Simulation summary

Within BEEF-vdW, V<sub>3</sub>TaN<sub>3</sub> (space group C2/m) (remark: doubtful: it includes the strain energy of another functional's geometry) is found to have a ΔE<sub>mix</sub> vs. I4/mmm V<sub>4</sub>N<sub>3</sub> and I4/mmm Ta<sub>4</sub>N<sub>3</sub> of 19.67 meV per atom.